Calculated properties

[hybrid DFT (HSE06)] monoclinic Si2Te3 (C2/c): calculated smallest direct band-gap energy Eg,dir = 2.07 eV, calculated band gap in the presence of spin-orbit coupling = 1.69 eV [expt.: Si2Te3 (P-31c): band gap = 2.2 eV; Si2Te3 (hexagonal, P-31c): band gap = 1.89 eV]